First-principles data

[r2SCAN+D4] AlSbSiSe (P3m1): average volume per atom = 27 Å³ per atom
[DFT-r2SCAN] La3PdAl3Si2 (lanthanum palladium aluminum silicide) (#189): average volume per atom = 22 Å³ per atom
[DFT-r2SCAN] LaAgCdSb2 (P3m1): average volume per atom = 29 Å³ per atom
[DFT-r2SCAN] ordered Mg0.25Cd0.5Hg0.25Te (#111), under 2 GPa: average volume per atom = 33 Å³ per atom